Simulation summary

compound, system, theory, remark, result
polar orthorhombic (Pca21) ZrO2 with Ce on 12.5% of the cation sites, "(001) film at 0% biaxial strain, one quasi-random Zr28Ce4O64 cell", r2SCAN+rVV10, -, effective coordination number of cerium 6.8; mean interatomic distance from Ce to its bonded neighbors 2.273 Å; effective coordination number of zirconium 6.7; mean interatomic distance from Zr to its bonded neighbors 2.150 Å; effective coordination number of oxygen 3.4; mean interatomic distance from O to its bonded neighbors 2.160 Å
reaction CCCHCHCHO* + O* → CCCHCCHO* + OH* on the Cu(111) surface, -, r2SCAN+rVV10//rev-vdW-DF2, the same calculation in rev-vdW-DF2 missed its lab check, Ea relative to separately adsorbed reactants 0.77 eV
Ruddlesden-Popper phase Sr3Hf2O7, "(001) film biaxially strained by -2%, C2/c structure, indexed on the parent RP cell with a ≤ b, single domain, clamped at constant strain, 0 K", r2SCAN+rVV10 with PBEsol's Born charges and ε∞, not checked against measurements, "cross-plane relative permittivity εr from the D–E chord between ±1 MV/cm 16.5; out-of-plane ΔP at 1 MV/cm 1.37 μC/cm2; stored energy density U (E = 1 MV/cm, out of plane) 0.68 J/cm³"
gaseous WOCl4(PMe3), name: tetrachlorooxo(trimethylphosphine)tungsten, ωB97M-V//ωB97X-D3(BJ), -, weight of W-centered 5d orbitals in the relaxed anion's excess-electron orbital 68 %; weight of Cl-centered 3p orbitals in the relaxed anion's excess-electron orbital 28 %; root-mean-square radius of the excess electron's orbital at the optimized anion geometry 1.8 Å
gaseous HfF4(SMe2), name: (dimethyl sulfide)tetrafluorohafnium, ωB97M-V//ωB97X-D3(BJ), not checked against measurements, ionization energy without geometry relaxation 10.32 eV; adiabatic IP (cation fragments into a weakly bound complex) 9.07 eV; adiabatic electron affinity EA_ad (anion fragments into a weakly bound complex) 0.67 eV
amorphous Al2O3 with 7.2 OH/nm², "reaction [C8H17S]* + Mo(CO)6 → [C8H17S]Mo(CO)5* + CO at a full inhibitor layer of 1-octanethiol (bound by OctSH + OH* → C8H17S* + H2O; 4.5 per nm²), 1.11 nm² supercell", r2SCAN+rVV10, an unconfirmed saddle; one patch of a glass that a learned potential made; the slab has a lower form, r‡(Mo–S) for the reacting atoms 3.18 Å; r‡(Mo–C) for the reacting atoms 2.70 Å
amorphous SiO2 with 4.1 OH per nm², "reaction O-[C4H12NSi]* + MoO2Br2 → O-MoOBr2(O[C4H12NSi])* at a full inhibitor layer of bis(dimethylamino)dimethylsilane (bound by SiMe2(NMe2)2 + H* → SiC4H12N* + C2H7N; 2.1 per nm²), less one molecule per cell,, 1.45 nm² cell", rev-vdW-DF2//r2SCAN+rVV10, not checked against measurements; one patch of a glass that a learned potential made; the reference layer relaxed to a lower form; the slab has a lower form, E(adsorbed products) − E(separated reactants) -0.37 eV
the gas-phase reaction La(OMe)3 + H2O → La(OH)(OMe)2 + MeOH, -, r2SCAN-D4//PBE0-D3(BJ), not checked against measurements, reaction enthalpy ΔHr at T = 298 K 7.4 kJ mol⁻¹
amorphous SiOCN with 11% H (modelled as Si40O40N18C10H14), "reaction Si-C + H2 → Si-H + H-C of one molecule with one Si-C bond, at one 1.84 Å bond picked as typical, with the attacked Si bonded to 1 O, 2 N and 1 C, and the leaving C to 2 H and 2 Si at angles of 106°, 113° and 114° to the bond", rev-vdW-DF2 on r2SCAN+rVV10 geometries, "barely checked against measurements; the glass is a bond-switching model; other bonds change too; probably about 0.2 eV too low, to judge by coupled cluster on molecules", TS energy (relative to the isolated molecule and bare glass) 3.27 eV; activation energy relative to the molecule's lowest-energy state next to the bond 3.43 eV
the reaction Mo((CH3)3CN)(N(CH3)2)2* → Mo((CH3)3CN)(N(CH3)2)* + N(CH3)2* on Si-terminated tetragonal MoSi2(112), -, RPBE//rev-vdW-DF2, this method puts whole depositions too far uphill, ΔE of reaction with adsorbates at infinite separation -0.87 eV
Ti at the coincidence interface between Cu(111) and Ti-terminated TiN(111), "one solute atom per 0.66 nm², with TiN strained -2.4% and -2.4% to fit a 4:3 surface-cell match at 30° rotation", r²SCAN, "this method missed its lab check; an idealized interface, with no sites tried inside the TiN; the conductor would break within itself first", "ΔW_sep per solute atom (Rice-Wang), solute on the TiN fracture surface, negative for embrittlement 0.69 eV; segregation-induced change in W_sep per unit area (solute staying on the TiN fracture surface) 0.17 J m-2"
dissociative electron capture by gaseous VOBr to give VBr + O⁻, -, CCSD(T)//ωB97X-D3(BJ), not checked against measurements; some of this molecule's thresholds have a large triples correction, 0 K thermochemical threshold energy 5.39 eV